compound; symmetry; case; method; remark; result
(10-10) rhombohedral InCd3 surface; R-3m; 5.8 Å thick film; r²SCAN; doubtful: it includes the strain energy of another functional's geometry; surface energy γ 0.43 J/m^2
trigonal GaIn2Sb3; P3m1; -; PET-OMat-S (machine-learned potential); -; "VRH shear modulus G 18.81 GPa; E_VRH 48.36 GPa; second-order elastic constant C11 66.29 GPa; second-order elastic constant C12 25.63 GPa; second-order elastic constant C13 19.92 GPa; second-order elastic constant C33 74.39 GPa"
WVS4; P-6m2; Cr substituting for W, 1 in 4; PET-OMat-S (machine-learned potential); doubtful: it includes the strain energy of another functional's geometry; substitution energy 0.55 eV
rhombohedral In4NPAs2; R3m; -; PET-OMat-S (machine-learned potential); -; enthalpy of formation -0.02 eV/atom
(010) orthorhombic Mo2NbTi surface; Imm2; 8.9 Å thick film; GGA-PBE; -; surface energy γ 2.38 J/m^2
HfZrCN; P3m1; Se substituting for N, 1 in 9; LDA; -; near-Fermi-level density of states (DOS, window half-width ≈ 0.4 eV) 0.320 states/eV per atom
tetragonal Pd2SrAs2; I4/mmm; -; rSCAN; -; near-Fermi-level density of states (DOS, window half-width ≈ 0.4 eV) 0.420 states/eV per atom
tetragonal TiBaO3; P4mm; V(Ba) (q = 0), 40-atom simulation cell, with respect to the elemental phases; WC; doubtful: it includes the strain energy of another functional's geometry; energy of formation 9.50 eV
orthorhombic Al2ScYO6; Imm2; -; SevenNet-l3i5 (machine-learned potential); doubtful: the cell and its end members may not have kept one structure; mixing enthalpy with respect to Imma YAlO3 and Imma ScAlO3 12.65 meV atom⁻¹
monoclinic CdGeI4; Pm; sheet, 1-layer; PET-MAD-S 1.6 (machine-learned potential); doubtful: it includes the strain energy of another functional's geometry; enthalpy of formation -0.65 eV/atom
NiPS3; C2/m; -; PBE+D3(BJ); not the ground state; average layer spacing d_avg 6.157 Å
rhombohedral GaAlLa2O6; R-3; -; GGA-PBEsol; -; mixing enthalpy with respect to R-3c LaGaO3 and R-3c LaAlO3 3.860 meV atom⁻¹
C54 TiSi2; -; V(Si) (q = 0), Si-rich limit, 36-atom supercell; GGA-PBEsol; -; energy of formation 2.86 eV
orthorhombic CGeSi4; Imm2; -; GGA-PBEsol; -; volume per atom 16.7 Å^3/atom
zinc-blende GaAs; F-43m; Se substituting for As, 1 in 16; GGA-PBE; doubtful: it includes the strain energy of another functional's geometry; substitution energy 0.33 eV
monoclinic NiPt3GeSi3; Pm; In(Si) (next to 2 Ge, 1 Ni and 5 Pt), on 1 of 12 sublattice sites; GGA-PBEsol; -; substitution energy 0.59 eV